{"formula": "In-Ga-O in the amorphous phase (In:Ga at. ratio 1:1)", "case": "O atom (bonded to 1 In and 2 Ga; 3.81 Å from the defect) at an O vacancy (charge +2; the missing O was bonded to 1 In and 2 Ga; nearest metals In at 2.2 Å, Ga at 2.4 Å, Ga at 2.8 Å, In at 2.9 Å and In at 3.4 Å)", "xc": "LAK on r²SCAN geometries", "remark": "such values missed their lab check; a learned potential made the glass; includes a lasting rearrangement of the glass", "quadrupole coupling C_Q of ¹⁷O [MHz]": -4.62}
{"formula": "amorphous 1:3:6 indium-gallium-zinc oxide", "case": "O atom (bonded to 1 In, 1 Ga and 2 Zn; 1.74 Å from the defect) at an O vacancy (charge 0; the missing O was bonded to 1 Ga and 3 Zn; nearest metals Zn at 1.7 Å, Zn at 1.7 Å, Zn at 1.9 Å, Ga at 2.1 Å and Ga at 3.3 Å)", "xc": "LAK on r²SCAN geometries", "remark": "such values missed their lab check; a learned potential made the glass", "quadrupole coupling C_Q of ¹⁷O [MHz]": 3.01}
{"formula": "In-Ga-O in the amorphous phase (In:Ga at. ratio 2:1)", "case": "O atom (bonded to 4 In; 3.56 Å from the defect) at an O vacancy (charge +2; the missing O was bonded to 4 In; nearest metals In at 2.3 Å, In at 2.3 Å, In at 2.5 Å, In at 2.7 Å and Ga at 3.8 Å)", "xc": "LAK on r²SCAN geometries", "remark": "such values missed their lab check; a learned potential made the glass", "quadrupole coupling C_Q of ¹⁷O [MHz]": 2.72}
{"formula": "Ga-Zn-O in the amorphous phase (Ga:Zn at. ratio 1:2)", "case": "O atom (bonded to 2 Ga and 1 Zn; 3.22 Å from the defect) at an O vacancy (charge 0; the missing O was bonded to 1 Ga and 2 Zn; nearest metals Zn at 1.3 Å, Ga at 1.6 Å, Zn at 2.2 Å, Zn at 3.4 Å and Ga at 3.4 Å)", "xc": "r2SCAN meta-GGA", "remark": "such values missed their lab check; a learned potential made the glass", "quadrupole coupling C_Q of ¹⁷O [MHz]": 4.83, "field-gradient asymmetry η": 0.32}
{"formula": "amorphous 3:2:1 indium-gallium-zinc oxide", "case": "O atom (bonded to 1 In, 1 Ga and 1 Zn at 1.82 to 2.14 Å) (the higher in coupling of 2 such), sample 6, generated by quenching, no defect introduced", "xc": "r²SCAN with semicore states", "remark": "such values missed their lab check; a learned potential made the glass; the sign means little, as η is near 1", "quadrupole coupling C_Q of ¹⁷O [MHz]": 4.60}
{"formula": "amorphous 1:4:1 indium-gallium-zinc oxide", "case": "O atom (bonded to 2 Ga and 1 Zn; 2.54 Å from the defect) at interstitial H (charge -1; as H on metal; nearest metals Ga at 1.7 Å, Ga at 1.8 Å, Ga at 2.7 Å, Ga at 2.9 Å and Zn at 3.2 Å)", "xc": "r2SCAN meta-GGA", "remark": "such values missed their lab check; a learned potential made the glass; usually not the lowest form at this charge", "quadrupole coupling C_Q of ¹⁷O [MHz]": 5.38, "field-gradient asymmetry η": 0.76}
{"formula": "amorphous In-Ga-Zn oxide (In:Ga:Zn = 3:1:1)", "case": "O atom (bonded to 1 In, 1 Ga and 1 Zn; 2.81 Å from the defect) at an O vacancy holding one H (charge -1; as H on metal; the missing O was bonded to 2 In and 2 Zn; nearest metals Zn at 1.7 Å, In at 1.9 Å, Zn at 2.2 Å, In at 2.4 Å and Zn at 3.3 Å)", "xc": "r2SCAN meta-GGA", "remark": "such values missed their lab check; a learned potential made the glass; it may ionize in a larger cell; metals trap two of the electrons, and in HSE06 such forms are almost never as stable as charge +1; the sign means little, as η is near 1", "quadrupole coupling C_Q of ¹⁷O [MHz]": 3.01, "field-gradient asymmetry η": 0.91}
{"formula": "amorphous In-Zn oxide (In:Zn = 5:1)", "case": "O atom (bonded to 2 In and 1 Zn; 1.56 Å from the defect) at interstitial H (charge -1; as a hydroxyl; nearest metals Zn at 2.5 Å, Zn at 2.6 Å, In at 2.7 Å, In at 2.7 Å and In at 2.8 Å)", "xc": "LAK on r²SCAN geometries", "remark": "such values missed their lab check; a learned potential made the glass; it may ionize in a larger cell; metals trap two of the electrons, and in HSE06 such forms are almost never as stable as charge +1", "quadrupole coupling C_Q of ¹⁷O [MHz]": 3.92}
{"formula": "amorphous In-Ga oxide (In:Ga = 1:2)", "case": "O atom (bonded to 2 In and 1 Ga; 2.47 Å from the defect) at an O vacancy holding one H (charge +1; as H on metal; the missing O was bonded to 1 In and 2 Ga; nearest metals Ga at 1.8 Å, Ga at 1.9 Å, In at 2.1 Å, Ga at 3.0 Å and Ga at 3.3 Å)", "xc": "r2SCAN meta-GGA", "remark": "such values missed their lab check; a learned potential made the glass", "quadrupole coupling C_Q of ¹⁷O [MHz]": 6.09, "field-gradient asymmetry η": 0.38}
{"formula": "amorphous 2:1:2 indium-gallium-zinc oxide", "case": "O atom (bonded to 1 In, 1 Ga and 1 Zn; 3.89 Å from the defect) at an O vacancy (charge 0; the missing O was bonded to 2 In and 2 Ga; nearest metals In at 1.9 Å, Ga at 2.1 Å, Ga at 2.2 Å, In at 2.4 Å and Zn at 2.9 Å)", "xc": "HSE06 on r²SCAN geometries", "remark": "such values missed their lab check; a learned potential made the glass; it may ionize in a larger cell", "quadrupole coupling C_Q of ¹⁷O [MHz]": 5.99}
{"formula": "In-Zn-O in the amorphous phase (In:Zn at. ratio 1:2)", "case": "O atom (bonded to 3 In and 1 Zn; 3.03 Å from the defect) at an O vacancy (charge +2; the missing O was bonded to 3 In and 1 Zn; nearest metals In at 2.2 Å, Zn at 2.2 Å, In at 2.5 Å, In at 2.5 Å and Zn at 3.2 Å)", "xc": "r2SCAN meta-GGA", "remark": "such values missed their lab check; a learned potential made the glass; includes a lasting rearrangement of the glass", "quadrupole coupling C_Q of ¹⁷O [MHz]": -1.41, "field-gradient asymmetry η": 0.45}
{"formula": "amorphous 3:1:2 indium-gallium-zinc oxide", "case": "O atom (bonded to 1 In and 2 Ga; 3.65 Å from the defect) at an O vacancy (charge 0; the missing O was bonded to 1 In and 2 Zn; nearest metals Zn at 1.7 Å, Zn at 1.8 Å, In at 1.8 Å, In at 3.2 Å and Ga at 3.5 Å)", "xc": "LAK on r²SCAN geometries", "remark": "such values missed their lab check; a learned potential made the glass", "quadrupole coupling C_Q of ¹⁷O [MHz]": 4.34}
{"formula": "amorphous In-Ga-Zn oxide (In:Ga:Zn = 5:1:6)", "case": "O atom (bonded to 1 In and 2 Zn; to 2 In and 2 Zn without the defect; 3.73 Å from the defect) at interstitial H (charge +1; as a hydroxyl; nearest metals In at 2.6 Å, In at 2.6 Å, Zn at 2.7 Å, Zn at 2.7 Å and In at 3.0 Å)", "xc": "HSE06 on r²SCAN geometries", "remark": "such values missed their lab check; a learned potential made the glass", "quadrupole coupling C_Q of ¹⁷O [MHz]": 6.25}
{"formula": "amorphous 2:1:3 indium-gallium-zinc oxide", "case": "O atom (bonded to 1 In and 2 Zn; 3.90 Å from the defect) at interstitial H (charge +1; as a hydroxyl; nearest metals In at 2.5 Å, In at 2.6 Å, Ga at 2.6 Å, Zn at 2.7 Å and In at 2.7 Å)", "xc": "HSE06 on r²SCAN geometries", "remark": "such values missed their lab check; a learned potential made the glass", "quadrupole coupling C_Q of ¹⁷O [MHz]": -3.64}
{"formula": "amorphous InGaZnO4 with a low mass density of 5.53 g cm⁻³", "case": "O atom (bonded to 1 In, 1 Ga and 1 Zn; 2.57 Å from the defect) at an O vacancy holding two H (charge 0; as two H on metals; the missing O was bonded to 3 In and 1 Ga; nearest metals Ga at 1.9 Å, In at 2.3 Å, In at 2.4 Å, In at 2.8 Å and Zn at 3.3 Å)", "xc": "LAK on r²SCAN geometries", "remark": "such values missed their lab check; a learned potential made the glass; includes a lasting rearrangement of the glass", "quadrupole coupling C_Q of ¹⁷O [MHz]": 4.52}
{"formula": "In-Ga-O in the amorphous phase (In:Ga at. ratio 1:5)", "case": "O atom (bonded to 1 In and 2 Ga at 1.83 to 2.43 Å), sample 6, generated by quenching, no defect introduced", "xc": "LAK on r²SCAN geometries", "remark": "such values missed their lab check; a learned potential made the glass", "quadrupole coupling C_Q of ¹⁷O [MHz]": 4.14}
{"formula": "In-Zn-O in the amorphous phase (In:Zn at. ratio 2:1)", "case": "O atom (bonded to 2 In and 2 Zn at 1.98 to 2.27 Å), sample 4, generated by quenching, no defect introduced", "xc": "LAK on r²SCAN geometries", "remark": "such values missed their lab check; a learned potential made the glass; the sign means little, as η is near 1", "quadrupole coupling C_Q of ¹⁷O [MHz]": 2.44}
{"formula": "Ga-Zn-O in the amorphous phase (Ga:Zn at. ratio 2:1)", "case": "O atom (bonded to 3 Ga; 3.13 Å from the defect) at interstitial H (charge +1; as a hydroxyl; nearest metals Ga at 2.3 Å, Zn at 2.6 Å, Zn at 2.6 Å, Ga at 3.0 Å and Zn at 3.3 Å)", "xc": "r2SCAN meta-GGA", "remark": "such values missed their lab check; a learned potential made the glass", "quadrupole coupling C_Q of ¹⁷O [MHz]": 5.96, "field-gradient asymmetry η": 0.61}
{"formula": "In-Zn-O in the amorphous phase (In:Zn at. ratio 1:5)", "case": "O atom (bonded to 2 In and 2 Zn; 2.96 Å from the defect) at interstitial H (charge +1; as a hydroxyl; nearest metals Zn at 2.2 Å, Zn at 2.3 Å, Zn at 2.4 Å, Zn at 2.5 Å and Zn at 2.6 Å)", "xc": "HSE06 on r²SCAN geometries", "remark": "such values missed their lab check; a learned potential made the glass", "quadrupole coupling C_Q of ¹⁷O [MHz]": 2.17}
{"formula": "amorphous Ga-Zn oxide (Ga:Zn = 1:1)", "case": "O atom (bonded to 1 Ga and 2 Zn at 1.80 to 1.95 Å) (the highest in coupling of 3 such), defect-free, quenched sample 6", "xc": "LAK on r²SCAN geometries", "remark": "such values missed their lab check; a learned potential made the glass", "quadrupole coupling C_Q of ¹⁷O [MHz]": 4.53}
{"formula": "Ga-Zn-O in the amorphous phase (Ga:Zn at. ratio 5:1)", "case": "O atom (bonded to 2 Ga at 1.80 to 1.97 Å), sample 6, generated by quenching, no defect introduced", "xc": "r²SCAN with semicore states", "remark": "such values missed their lab check; a learned potential made the glass", "quadrupole coupling C_Q of ¹⁷O [MHz]": 6.38}
{"formula": "In-Zn-O in the amorphous phase (In:Zn at. ratio 1:3)", "case": "O atom (bonded to 2 In and 2 Zn; 2.78 Å from the defect) at an O vacancy holding two H (charge 0; as two H on metals; the missing O was bonded to 1 In and 3 Zn; nearest metals In at 2.0 Å, Zn at 2.1 Å, Zn at 2.1 Å, Zn at 2.3 Å and In at 3.3 Å)", "xc": "LAK on r²SCAN geometries", "remark": "such values missed their lab check; a learned potential made the glass", "quadrupole coupling C_Q of ¹⁷O [MHz]": 1.96}
{"formula": "amorphous 2:1:1 indium-gallium-zinc oxide", "case": "O atom (bonded to 2 In, 1 Ga and 1 Zn; 3.33 Å from the defect) at an O vacancy with one H 2.2 Å away (charge -1; as H on metal; the missing O was bonded to 1 In and 2 Ga; the metals nearest to the vacant site are Ga at 1.0 Å, Ga at 1.8 Å, In at 2.7 Å, In at 3.0 Å and Zn at 3.4 Å)", "xc": "r2SCAN meta-GGA", "remark": "such values missed their lab check; a learned potential made the glass; metals trap two of the electrons, and in HSE06 such forms are almost never as stable as charge +1", "quadrupole coupling C_Q of ¹⁷O [MHz]": -1.85, "field-gradient asymmetry η": 0.18}
{"formula": "amorphous Ga-Zn oxide (Ga:Zn = 1:5)", "case": "O atom (of a hydroxyl; neighbours Zn at 1.98 Å (which has 4 O), Zn at 2.02 Å (4 O), Zn at 2.03 Å (4 O); H at 1.008 Å; 1.01 Å from the defect) at interstitial H (charge +1; as a hydroxyl; nearest metals Zn at 2.4 Å, Zn at 2.5 Å, Zn at 2.5 Å, Zn at 2.6 Å and Zn at 2.6 Å)", "xc": "HSE06 on r²SCAN geometries", "remark": "such values missed their lab check; a learned potential made the glass", "quadrupole coupling C_Q of ¹⁷O [MHz]": -4.09, "field-gradient asymmetry η": 0.76}
{"formula": "amorphous 5:1:3 indium-gallium-zinc oxide", "case": "O atom (bonded to 1 In, 1 Ga and 1 Zn; to 2 In, 1 Ga and 1 Zn without the defect; 3.50 Å from the defect) at interstitial H (charge -1; as a hydroxyl; nearest metals Zn at 2.5 Å, Zn at 2.8 Å, In at 2.8 Å, In at 2.8 Å and Zn at 2.8 Å)", "xc": "HSE06 on r²SCAN geometries", "remark": "such values missed their lab check; a learned potential made the glass; it may ionize in a larger cell; metals trap two of the electrons, and in HSE06 such forms are almost never as stable as charge +1; includes a lasting rearrangement of the glass", "quadrupole coupling C_Q of ¹⁷O [MHz]": 3.14}
{"formula": "amorphous 2:3:1 indium-gallium-zinc oxide", "case": "O atom (bonded to 3 Ga and 1 Zn; 3.61 Å from the defect) at an O vacancy with one H 2.9 Å away (charge -1; as H on metal; the missing O was bonded to 1 In and 2 Ga; the metals nearest to the vacant site are Ga at 1.4 Å, Ga at 1.6 Å, In at 2.2 Å, Ga at 2.8 Å and Ga at 3.5 Å)", "xc": "HSE06 on r²SCAN geometries", "remark": "such values missed their lab check; a learned potential made the glass; metals trap two of the electrons, and in HSE06 such forms are almost never as stable as charge +1", "quadrupole coupling C_Q of ¹⁷O [MHz]": 2.06}
{"formula": "amorphous In-Ga-Zn oxide (In:Ga:Zn = 10:1:1)", "case": "O atom (bonded to 3 In and 1 Ga at 2.07 to 2.18 Å), defect-free, quenched sample 5", "xc": "LAK on r²SCAN geometries", "remark": "such values missed their lab check; a learned potential made the glass", "quadrupole coupling C_Q of ¹⁷O [MHz]": 2.84}
{"formula": "In-Ga-O in the amorphous phase (In:Ga at. ratio 3:1)", "case": "O atom (bonded to 3 In and 1 Ga; 2.47 Å from the defect) at interstitial H (charge +1; as a hydroxyl; nearest metals Ga at 2.5 Å, In at 2.5 Å, In at 2.6 Å, In at 2.6 Å and In at 3.1 Å)", "xc": "LAK on r²SCAN geometries", "remark": "such values missed their lab check; a learned potential made the glass", "quadrupole coupling C_Q of ¹⁷O [MHz]": -2.61}
{"formula": "am-In2O3", "case": "O atom (bonded to 4 In at 2.10 to 2.43 Å), sample 5, generated by quenching, no defect introduced", "xc": "r²SCAN with semicore states", "remark": "such values missed their lab check; a learned potential made the glass", "quadrupole coupling C_Q of ¹⁷O [MHz]": -2.84}
{"formula": "amorphous 1:2:1 indium-gallium-zinc oxide", "case": "O atom (bonded to 2 Ga and 1 Zn at 1.81 to 1.90 Å), sample 8, generated by quenching, no defect introduced", "xc": "r²SCAN with semicore states", "remark": "such values missed their lab check; a learned potential made the glass", "quadrupole coupling C_Q of ¹⁷O [MHz]": 5.66}
{"formula": "amorphous 1:1:2 indium-gallium-zinc oxide", "case": "O atom (bonded to 1 In, 1 Ga and 2 Zn; 2.82 Å from the defect) at an O vacancy holding one H (charge +1; as H on metal; the missing O was bonded to 2 In and 2 Zn; nearest metals Zn at 1.7 Å, In at 2.2 Å, In at 2.5 Å, Zn at 2.7 Å and Ga at 3.2 Å)", "xc": "HSE06 on r²SCAN geometries", "remark": "such values missed their lab check; a learned potential made the glass", "quadrupole coupling C_Q of ¹⁷O [MHz]": -1.91}